{"compound": "Ta2C (0001) (P-3m1)/MgO2H2 (0001) (P-3m1) interface", "method": "r²SCAN+rVV10", "shortest distance across [Å]": 2.08, "interface dipole [eV]": 4.48}
{"compound": "FeCo (110) (Pm-3m)/LiF (100) (Fm-3m) interface", "method": "r²SCAN+rVV10", "shortest distance across [Å]": 2.43, "interface dipole [eV]": 1.51}
{"compound": "LaNi2 (100) (Fd-3m)/Si (100) (Fd-3m) interface, fit 2", "method": "r²SCAN+rVV10", "shortest distance across [Å]": 2.20, "interface dipole [eV]": -1.78}
{"compound": "Pm-3m TbHg(110) on F-43m ZnS(110)", "method": "r²SCAN+rVV10", "shortest distance across [Å]": 2.77, "interface dipole [eV]": -0.709}
{"compound": "TbHg (100) (Pm-3m)/ZnSe (110) (F-43m) interface, fit 2", "method": "r²SCAN+rVV10", "shortest distance across [Å]": 2.77, "interface dipole [eV]": -0.949}
{"compound": "GdTaO4 (001) (P2/c)/Cu2ZnSnS4 (100) (I-4) interface", "method": "r²SCAN+rVV10", "shortest distance across [Å]": 1.94}
{"compound": "YPt3 (111) (Pm-3m)/MgO (100) (Fm-3m) interface, fit 2", "method": "r²SCAN+rVV10", "shortest distance across [Å]": 2.31, "interface dipole [eV]": 1.33}
{"compound": "Au (111) (Fm-3m)/InF3 (01-12) (R-3c) interface, fit 2", "method": "r²SCAN+rVV10", "shortest distance across [Å]": 2.44}
{"compound": "LaPt2 (110) (Fd-3m)/AlAs (110) (F-43m) interface", "method": "r²SCAN+rVV10", "shortest distance across [Å]": 2.40, "interface dipole [eV]": -1.11}
{"compound": "Fm-3m Cu(100) on Fm-3m CdO(100)", "method": "r²SCAN+rVV10", "shortest distance across [Å]": 2.22, "interface dipole [eV]": 0.509}
{"compound": "Nb2AlC (0001) (P6_3/mmc)/AlGaN2 (100) (Pmc2_1) [wurtzite (11-20)] interface", "method": "r²SCAN+rVV10", "shortest distance across [Å]": 2.17, "interface dipole [eV]": 0.654}
{"compound": "LiZn (111) (Fd-3m)/CdF2 (111) (Fm-3m) interface", "method": "r²SCAN+rVV10", "shortest distance across [Å]": 1.78, "interface dipole [eV]": -1.70}
{"compound": "C (110) (Fd-3m)/InSe (0001) (P6_3/mmc) interface", "method": "r²SCAN+rVV10", "shortest distance across [Å]": 3.11}
{"compound": "Pna21 MgSiN2(010) on Fd-3m C(110)", "method": "r²SCAN+rVV10", "shortest distance across [Å]": 1.44}
{"compound": "TiW (111) (Fd-3m) [bcc (111)]/CdF2 (111) (Fm-3m) interface", "method": "r²SCAN+rVV10", "shortest distance across [Å]": 1.91, "interface dipole [eV]": -1.32}
{"compound": "LaAlO3 (01-12) (R-3c)/Si (100) (Fd-3m) interface, fit 3", "method": "r²SCAN+rVV10", "shortest distance across [Å]": 1.65}
{"compound": "TiW (100) (Fd-3m) [bcc (100)]/CdCl2 (0001) (R-3m) interface, fit 2", "method": "r²SCAN+rVV10", "shortest distance across [Å]": 2.37, "interface dipole [eV]": -1.23}
{"compound": "Zr3Te (110) (I-4)/B6O (01-12) (R-3m) interface", "method": "r²SCAN+rVV10", "shortest distance across [Å]": 2.14, "interface dipole [eV]": -0.676}
{"compound": "Pm-3m CuAu3(111) on R-3m Sb2Te3(0001)", "method": "r²SCAN+rVV10", "shortest distance across [Å]": 2.73, "interface dipole [eV]": 0.720}
{"compound": "P6/mmm TiB2(0001) on F-43m ZnS(110)", "method": "r²SCAN+rVV10", "shortest distance across [Å]": 2.42, "interface dipole [eV]": 0.761}
{"compound": "Hf5Ge3 (10-10) (P6_3/mcm)/InGaSb2 (100) (P-4m2) [zincblende (110)] interface", "method": "r²SCAN+rVV10", "shortest distance across [Å]": 2.86, "interface dipole [eV]": -0.503}
{"compound": "P63/mmc Ru(10-11) on Fm-3m LiCl(100)", "method": "r²SCAN+rVV10", "shortest distance across [Å]": 2.67, "interface dipole [eV]": 1.25}
{"compound": "RuSi (100) (P2_13)/SiO2 (10-11) (P3_221) interface, fit 4", "method": "r²SCAN+rVV10", "shortest distance across [Å]": 1.70}
{"compound": "R-3m Bi(01-12) on P63mc MgTe(10-10)", "method": "r²SCAN+rVV10", "shortest distance across [Å]": 3.22, "interface dipole [eV]": -0.709}